DFT results

crystal & case & method & remark & shortest distance from the molecule's H to an inhibitor's H [Å] & height of the precursor's Si above the undisturbed layer's top heavy atom [Å] & net Bader charge of the adsorbed molecule [e] \\
\hline
clean W(110) & tris(tert-butoxy)(hydroxy)silane adsorbed on a full inhibitor layer of butanethiol (bound by BuSH → C4H9S* + ½ H2; 6.1 per nm²), less one molecule per cell,, A = 1.48 nm² per cell & r2SCAN+rVV10 & the reference layer relaxed to a lower form & 2.00 & 2.4 & 0.00 \\